compound & system & functional & remark & result \\
\hline
a shorted capacitor of monoclinic (P21/c) HfO2 (001) between Si-ended CoSi2(001) electrodes & 8 cation planes thick, clamped to the polar phase's lattice, twofold axis a along the polar phase's long axis, fluorite-type CoSi2 strained to fit the film, abrupt single-domain model, at the wider of its two interfaces & r²SCAN+rVV10 & not checked against measurements; the electrode is strained by up to 5.6% & areal density of contacts from the film's O to the electrode's Si 7.6 per nm²; shortest length of contacts from the film's O to the electrode's Si 1.71 Å; mean length of contacts from the film's O to the electrode's Si 1.74 Å; areal density of contacts from the film's Hf to the electrode's Si 26.7 per nm²; shortest length of contacts from the film's Hf to the electrode's Si 2.90 Å; mean length of contacts from the film's Hf to the electrode's Si 3.13 Å \\
metal-ferroelectric-metal stack of (001)-oriented Pca2_1 HfO$_2$ and Si-terminated MoSi$_2$(001) at zero bias & 8 cation planes thick, tetragonal MoSi2 strained to fit the film, abrupt single-domain model, polarization counted from cubic fluorite, at the interface that the polarization points away from & r²SCAN+rVV10 & not checked against measurements & areal density of contacts from the film's O to the electrode's Si 7.6 per nm²; shortest length of contacts from the film's O to the electrode's Si 1.67 Å; mean length of contacts from the film's O to the electrode's Si 1.69 Å; areal density of contacts from the film's O to the electrode's Mo 1.9 per nm²; shortest length of contacts from the film's O to the electrode's Mo 2.39 Å; mean length of contacts from the film's O to the electrode's Mo 2.39 Å \\
metal-ferroelectric-metal stack of (001)-oriented Pca2_1 Hf$_{0.5}$Zr$_{0.5}$O$_2$ and Si-terminated CoSi$_2$(001) at zero bias & 16 cation planes thick, ordered alloy, fluorite-type CoSi2 strained to fit the film, abrupt single-domain model, polarization counted from cubic fluorite, at the interface that the polarization points away from & r²SCAN+rVV10 & not checked against measurements; the electrode is strained by up to 5.1% & areal density of contacts from the film's O to the electrode's Si 7.6 per nm²; shortest length of contacts from the film's O to the electrode's Si 1.68 Å; mean length of contacts from the film's O to the electrode's Si 1.68 Å; areal density of contacts from the film's Zr to the electrode's Si 7.6 per nm²; shortest length of contacts from the film's Zr to the electrode's Si 3.14 Å; mean length of contacts from the film's Zr to the electrode's Si 3.25 Å \\
polar o-phase (Pca21) ZrO$_2$(001) with WSi$_2$(110) top and bottom contacts shorted together & 8 cation planes thick, tetragonal WSi2 strained to fit the film, abrupt single-domain model, polarization counted from cubic fluorite, at the interface that the polarization points away from & r²SCAN+rVV10 & not checked against measurements; the electrode is strained by up to 7.2% & areal density of contacts from the film's O to the electrode's Si 5.0 per nm²; shortest length of contacts from the film's O to the electrode's Si 1.67 Å; mean length of contacts from the film's O to the electrode's Si 1.71 Å; areal density of contacts from the film's O to the electrode's W 5.0 per nm²; shortest length of contacts from the film's O to the electrode's W 2.09 Å; mean length of contacts from the film's O to the electrode's W 2.25 Å \\